Computed values

Pca2_1 Hf0.5Zr0.5O2 (011) slab in vacuum (8 cation layers), polar axis c, Hf and Zr in alternate planes, with 3 × (O added as a peroxide) on each face per 37 Å² cell by r²SCAN+rVV10 (remark: not checked against measurements; includes the effect of the field from its faces' net charge) => excess normal force per unit width per face along the 5.25 Å cell edge (positive in tension) -2.36 N/m, surface excess stress per side of the slab, at right angles to the 5.25 Å cell axis (negative if compressive) -1.63 N/m, magnitude of the shear component of the excess stress per face along the 5.25 Å axis 1.20 N/m
B1 CaO with 2 substitutional Sr on the Ca sublattice per 16-formula-unit supercell, one quasi-random cell, stress-free, space group Fmmm, pseudocubic axes a ≤ b ≤ c, single domain at 0 K and fixed strain by LDA (remark: not checked against measurements) => c-axis relative permittivity between −1 and +1 MV/cm 16.3, c-axis induced polarization at E = 1 MV/cm 1.36 μC cm⁻², stored energy density at 1 MV/cm along the c axis 0.68 J/cm³
diamond (C), substitutional Na, charge -1, spin 1, about C2v symmetry, nucleus: C with 4 C at 1.54 to 1.56 Å, 2.56 Å from the atom with the most spin, mean of 2 alike by HSE06 => smallest-magnitude principal value of the ¹³C hyperfine tensor 5.45 MHz, ¹³C hyperfine principal value A2 (intermediate in magnitude) 7.12 MHz, principal ¹³C hyperfine coupling constant of largest magnitude 7.62 MHz, core contribution to A_iso(¹³C) -1.11 MHz
tetragonal perovskite BaTiO3, C at the O position, on the 2c site with 2 Ti neighbours at a mean 1.99 Å by r²SCAN with HSE06 band edges (remark: the perfect host is probably unstable at 0 K; an unsure finite-size correction; the host's gap is unsure) => (4+/6+) thermodynamic transition level above the valence band edge 2.32 eV, (4+/6+) thermodynamic transition level below the conduction band edge 0.98 eV